Simulation summary

formula  space group  case  functional  result
CuPdHf2  P4/mmm  Mo at the Hf position (Mo_Hf), 1 out of 16  DFT-r2SCAN  density of states within about 0.4 eV of the Fermi level 0.762 states/eV per atom
kesterite-type ZnAg2GeSe4  -  -  LC-ωPBE  computed widest gap near the Fermi level 6.174 eV; computed gap between filled and empty levels 6.174 eV
Ni9PdCo3Fe3  Pm  neutral antisite Fe on the Ni sublattice (Fe_Ni) (site 6 of 9), periodic cell with 32 atoms  DFT-r2SCAN  mean outward shift of the defect site's first shell of neighbours 0.014 Å; largest shift of a host atom 0.066 Å
AgNCO  P21/m  Bi at the C position (Bi_C), 1 out of 8  DFT-HSE06  computed gap between filled and empty levels 1.945 eV; net spin moment of the cell 1 μB; largest spin moment on one atom 0.680 μB